Task: estimate the PBEsol on HSE06 bands + SOC result for GeSi7 (I-42m) (+1% biaxial strain in the (001) plane) (remark: doubtful).
Answer: electron mobility (directional average, 300 K) 2035 cm2/V·s, μn (∥ strain plane, avg., 300 K) 2824 cm2/V·s, 300 K electron mobility, perpendicular to the plane of strain 456.5 cm2/V·s, isotropically averaged hole mobility (T = 300 K) 2445 cm2/V·s, hole mobility at 300 K averaged over directions in the strained plane 2324 cm2/V·s and p-type carrier mobility at 300 K, perpendicular to the plane of applied strain 2687 cm2/V·s

Q: What does LDA give for ScIr3C (Pm-3m)?
A: The electronic DOS in a window of about ±0.2 eV centered on the Fermi energy is 0.492 states/eV per atom.